Relaxed structures from a DFT study of the aqueous cleavage of the Si-H bond of Si(OSiH3)2(SiH3)-H (a cluster model of silicon's native oxide) by OH⁻ with N(CH3)4⁺; 3 further explicit waters, its parts already together

They can include metastable forms and fragments. Learned potentials proposed many of the starting structures.

The reactants' complex (4 C, 29 H, 1 N, 6 O and 4 Si atoms, singlet), relaxed in B3LYP-D4 in a continuum of water:
44
pbc="F F F"
Si -1.585 3.337 -1.365
O -0.24 2.404 -1.483
Si 0.404 0.946 -1.929
Si 0.955 1.038 -4.203
O -0.785 -0.151 -1.626
Si -1.298 -1.691 -1.879
H 1.541 0.763 -1.007
O 3.228 -0.125 1.21
C -2.158 0.567 1.514
N -0.937 0.429 2.373
C -0.216 -0.835 2.012
C -1.344 0.38 3.815
C -0.032 1.604 2.153
O 2.734 -2.233 -0.262
O 1.862 -1.383 -2.556
O 1.195 -3.832 1.112
H -1.556 4.052 -0.067
H -2.808 2.501 -1.439
H -1.603 4.327 -2.47
H 2.423 1.175 -4.394
H 0.486 -0.167 -4.934
H 0.314 2.224 -4.843
H -0.577 -2.644 -1.006
H -2.741 -1.726 -1.538
H -1.125 -2.083 -3.298
H 2.557 0.519 0.942
H -1.846 0.562 0.465
H -2.657 1.511 1.765
H -2.822 -0.282 1.715
H -0.899 -1.679 2.158
H 0.662 -0.935 2.66
H 0.093 -0.772 0.964
H -0.441 0.288 4.429
H -1.88 1.306 4.056
H -1.997 -0.489 3.962
H -0.575 2.517 2.421
H 0.257 1.632 1.097
H 0.854 1.482 2.786
H 3.042 -0.94 0.631
H 3.571 -2.69 -0.425
H 1.622 -2.155 -3.087
H 2.201 -1.752 -1.667
H 1.79 -3.214 0.564
H 0.331 -3.786 0.677

The products' complex (4 C, 29 H, 1 N, 6 O and 4 Si atoms, singlet), relaxed in B3LYP-D4 in a continuum of water:
44
pbc="F F F"
Si -0.671 3.347 -0.437
O -1.028 1.787 -0.796
Si -0.778 0.551 -1.874
Si -1.703 1.208 -3.93
O 0.869 0.532 -2.086
Si 2.199 -0.272 -2.602
H -4.199 2.245 0.697
O -1.358 -0.818 -1.332
C 0.083 0.537 2.411
N 1.386 -0.115 2.058
C 2.2 0.82 1.216
C 2.139 -0.441 3.312
C 1.118 -1.375 1.292
O -2.677 -1.196 0.898
O -1.653 -3.816 0.91
O -0.298 -3.211 -1.481
H -0.99 3.585 0.99
H 0.769 3.623 -0.668
H -1.477 4.266 -1.28
H -3.187 1.323 -3.858
H -1.391 0.224 -5.005
H -1.184 2.531 -4.384
H 2.124 -0.511 -4.065
H 2.328 -1.578 -1.909
H 3.391 0.556 -2.301
H -2.194 -0.994 0.035
H -0.452 0.765 1.483
H 0.294 1.457 2.969
H -0.499 -0.16 3.025
H 2.376 1.739 1.787
H 3.15 0.331 0.971
H 1.64 1.04 0.301
H 3.085 -0.921 3.035
H 2.327 0.491 3.857
H 1.528 -1.121 3.917
H 0.538 -1.124 0.398
H 0.544 -2.056 1.931
H 2.078 -1.826 1.014
H -3.613 1.781 0.555
H -3.617 -1.171 0.67
H -1.124 -3.715 0.087
H -2.074 -2.932 1.005
H 0.658 -3.12 -1.352
H -0.655 -2.268 -1.462

An intermediate (4 C, 29 H, 1 N, 6 O and 4 Si atoms, singlet), relaxed in B3LYP-D4 in a continuum of water:
44
pbc="F F F"
Si 2.869 -0.238 2.372
O 1.317 -0.715 2.546
Si -0.156 -0.107 1.597
Si -0.158 -2.23 0.58
O -1.599 0.472 0.69
Si -2.215 1.985 0.562
H 0.667 1.023 1.068
O 0.809 -2.597 4.455
C 1.236 1.126 -4.279
N 0.928 0.956 -2.822
C 2.011 0.148 -2.173
C -0.386 0.249 -2.67
C 0.85 2.301 -2.165
O -0.981 0.138 3.067
O -3.746 -1.215 0.498
O -3.275 -1.464 3.279
H 3.351 -0.408 0.974
H 3.729 -1.059 3.263
H 3.056 1.195 2.733
H -0.364 -3.291 1.61
H 1.169 -2.511 -0.042
H -1.176 -2.471 -0.483
H -1.17 3.012 0.822
H -2.747 2.188 -0.81
H -3.328 2.202 1.524
H 0.11 -3.151 4.078
H 1.283 0.134 -4.742
H 2.2 1.64 -4.373
H 0.438 1.724 -4.735
H 2.05 -0.835 -2.656
H 1.776 0.041 -1.109
H 2.963 0.677 -2.3
H -1.158 0.839 -3.177
H -0.301 -0.745 -3.125
H -0.618 0.165 -1.602
H 1.808 2.815 -2.308
H 0.036 2.87 -2.63
H 0.655 2.154 -1.096
H 1 -1.932 3.748
H -0.425 -0.071 3.833
H -2.926 -0.663 0.479
H -3.559 -1.969 -0.081
H -2.479 -0.888 3.263
H -3.544 -1.495 2.336

An intermediate (4 C, 29 H, 1 N, 6 O and 4 Si atoms, singlet), relaxed in B3LYP-D4 in a continuum of water:
44
pbc="F F F"
Si -0.385 2.243 1.168
O -0.93 1.351 -0.098
Si -1.955 0.325 -0.86
Si -4.134 1.158 -0.669
O -1.526 0.295 -2.442
Si -0.985 1.129 -3.754
H -1.346 -1.548 1.97
O -1.796 -1.19 -0.3
C 1.987 -1.114 0.302
N 2.446 -0.852 -1.101
C 1.605 -1.643 -2.057
C 3.881 -1.26 -1.242
C 2.312 0.61 -1.405
O -0.811 0.675 4.936
O 0.628 -1.287 3.496
O -2.919 -0.035 3.214
H -1.529 2.745 1.966
H 0.383 3.39 0.627
H 0.498 1.418 2.022
H -5.12 0.25 -1.314
H -4.507 1.3 0.767
H -4.247 2.498 -1.307
H -0.231 2.331 -3.323
H -0.099 0.24 -4.54
H -2.14 1.543 -4.587
H -1.601 -1.343 0.723
H 0.933 -0.83 0.384
H 2.109 -2.182 0.515
H 2.597 -0.514 0.987
H 1.954 -1.44 -3.077
H 1.715 -2.707 -1.818
H 0.561 -1.333 -1.943
H 3.961 -2.331 -1.022
H 4.48 -0.678 -0.532
H 4.201 -1.056 -2.271
H 2.949 1.17 -0.711
H 1.264 0.898 -1.271
H 2.629 0.781 -2.441
H -1.623 0.558 4.395
H -0.202 0.014 4.54
H 0.723 -2.138 3.951
H -0.144 -1.424 2.867
H -3.266 0.615 2.584
H -2.322 -0.631 2.669
